{"compound": "La5SbSe4", "space_group": "I4/mmm", "system": "element: F", "method": "PBE", "mean binding energy of F in the voids [eV per atom]": 4.76, "swelling on filling with F [%]": 8.6, "F atoms taken up per formula unit": 4, "energy above rivals once filled with F [meV per atom]": 74, "mean binding energy of the F that fills it [eV]": 4.76}
{"compound": "SrCaBi", "space_group": "I4/mmm, tetragonal", "system": "element: F", "method": "r²SCAN", "mean binding energy of F in the voids [eV per atom]": 6.28, "swelling on filling with F [%]": 2.0, "F atoms taken up per formula unit": 1, "energy above rivals once filled with F [meV per atom]": 68}
{"compound": "GdScSb", "space_group": "P4/nmm, tetragonal", "method": "r²SCAN+rVV10", "mean binding energy of F in the voids [eV per atom]": 5.27, "swelling on filling with F [%]": 5.8, "energy above rivals once filled with F [meV per atom]": 122, "mean binding energy of the F that fills it [eV]": 5.27, "size of the change of volume for each F atom added [Å³]": 4.5}
{"compound": "La₂Bi", "space_group": "I4/mmm, tetragonal", "system": "element: F", "method": "r²SCAN", "mean binding energy of F in the voids [eV per atom]": 5.46, "swelling on filling with F [%]": 5.1, "F atoms taken up per formula unit": 1, "energy above rivals once filled with F [meV per atom]": 125, "mean binding energy of the F that fills it [eV]": 5.46}
{"compound": "Gd4SbSe3", "space_group": "I4/mmm", "method": "r²SCAN+rVV10", "mean binding energy of F in the voids [eV per atom]": 4.96, "swelling on filling with F [%]": 9.1, "energy above rivals once filled with F [meV per atom]": 152, "mean binding energy of the F that fills it [eV]": 4.96, "size of the change of volume for each F atom added [Å³]": 4.7}